Calculated properties

crystal	space group	system	functional	remark	result
ZrN	Fm-3m	in shear on (111) along [-1-12], other stresses relaxed	r2SCAN meta-GGA	not checked against measurements; approximate; only a few wavevectors were tested	true stress at the onset of the first instability (soft phonon mode) 25.7 GPa; engineering shear strain at which the crystal first becomes unstable 19.9 %
addition reaction WOF<sub>4</sub> + N<sub>2</sub>H<sub>4</sub> → W(NH<sub>2</sub>NH)(OH)F<sub>4</sub> in the gas phase	-	-	ωB97X-D3(BJ)	-	ΣZPE(products) − ΣZPE(reactants) 6.2 kJ mol⁻¹
CaO:Zn (rock salt, 1 Zn_Ca in 16 f.u.)	-	fully relaxed, I4mm, pseudocubic setting, a ≤ b ≤ c	r2SCAN+rVV10	not checked against measurements; functionals give different space groups	unit cell parameter a 4.746 Å; unit-cell edge length b 4.746 Å; length of lattice vector c 4.747 Å; volume per f.u. 26.73 Å^3
c-Si	-	Bi substitutional complexed with interstitial N (Bi<sub>Si</sub>–N<sub>i</sub>), charge +1, spin 1/2, about Cs symmetry, nucleus: N with 3 Si at 1.73 to 1.76 Å, part of the defect, 1.73 Å from the atom with the most spin	PBEsol on HSE06 geometries	sensitive to the k-mesh	quadrupolar coupling constant C<sub>Q</sub> for nitrogen-14 -2.12 MHz; spin-up minus spin-down electron count in the atom's Voronoi cell 0.018 electrons
zincite (ZnO)	-	As substitutional on O (AsO), total magnetic moment 1 μB for q = 0 and 0 μB for q = -1	r2SCAN + one-dimensional multiphonon theory with HSE06 coupling	other routes probably dominate; such values missed their lab check badly, and real capture can be far faster	direct multiphonon electron capture cross-section at 300 K, charge state 0 6.8e-19 cm²
amorphous In-Ga-Zn oxide (In:Ga:Zn = 3:2:1)	-	In atom (bonded to 5 O at 2.05 to 2.22 Å), defect-free, quenched sample 4	r2SCAN meta-GGA	such values missed their lab check, which had only other elements; a learned potential made the glass	QCC C_Q for In-115 236 MHz; asymmetry parameter of the nuclear quadrupole interaction 0.17
ferroelectric orthorhombic HfO<sub>2</sub>	-	N substitutional on O complexed with a Ta substitutional on Hf (NO–TaHf), lowest-energy configuration for each charge state	DD-r2SCAN	not checked against measurements	V<sub>rel</sub> (q = 0) -1.5 Å^3; biaxial strain coefficient of the formation energy, (001) plane, tensile strain positive, charge state q = 0 38 meV/%; strain coefficient of the formation energy for uniaxial stress along [100], tension positive, charge state q = 0 8 meV/%
amorphous indium gallium zinc oxide with an atomic ratio of In:Ga:Zn = 1:3:2	-	O atom (bonded to 1 In and 2 Zn at 1.88 to 2.07 Å), defect-free, melt-quenched sample 8	r2SCAN meta-GGA	such values missed their lab check; a learned potential made the glass	¹⁷O C_Q 5.43 MHz; asymmetry parameter of the nuclear quadrupole interaction 0.51
fourth transition state in the aqueous cleavage of the Si-N bond of SiCl(OH)2-NHSiH3 (a cluster model of nitride with leftover Cl) by F⁻ with NH4⁺	-	3 further explicit waters, etchant at 1 mol/L, its parts already together, associative path; at this point: Si-N breaks	ωB97M-V/SMD//B3LYP-D4	-	WBI of the Si–N bond to the leaving group 0.19; IAO partial charge of the central Si 1.77 e; IAO atomic charge on the departing N atom -0.97 e
cyclo[C(CHC)CCCHCH] adsorbed on the Ru(10-15) surface bearing 8.9 O per nm²	-	slab area 1.35 × 10⁻¹⁴ cm² per cell	rev-vdW-DF2	the layer rearranges into a higher form than its reference, and a lower one may exist; the search may have missed a lower arrangement of the layer	closest C(ads)–Ru(surf) contact 2.01 Å; longest intra-adsorbate C-C bond length 1.48 Å
Ti<sub>5</sub>Si<sub>3</sub>	P6<sub>3</sub>/mcm, no. 193	Rh in solid solution, rich limits from the elemental reference phases or the onset of spontaneous vacancy formation, neglecting secondary compound phases	RPBE on r2SCAN geometries	not checked against measurements; this route is in doubt	Ti-rich equilibrium activation enthalpy of interstitial diffusion, with its most stable site as the zero of energy 1.76 eV; Si-rich equilibrium activation enthalpy of interstitial diffusion, with its most stable site as the zero of energy 2.06 eV
w-AgI with a 180° domain wall on (11-20)	-	armchair polarity-inversion boundary at -3% biaxial strain across the c axis	r2SCAN meta-GGA	not checked against measurements; the functionals may have ended in unlike forms of the wall; a lower form on the path isn't counted	domain wall energy 8.2 mJ/m²